Calculated properties

| compound | space group | case | functional | E_sol(Li) [eV] | dissolution energy of lithium at saturation [eV] | relaxation volume of the Li solute [Å³] |
|---|---|---|---|---|---|---|
| Nb3C | No. 59 | dilute Li dopant | r2SCAN | 2.02 | 2.02 | -3.0 |
| Ti9C2N4 | No. 165 | dilute Li dopant | r2SCAN | 1.80 | 1.80 | -1.1 |
| CoNiSi4 | No. 166 | dilute Li dopant | r2SCAN | 0.28 | 0.65 | 1.8 |
| Ta2GaN | No. 194 | dilute Li dopant | r2SCAN | -0.71 | 0.00 | -2.6 |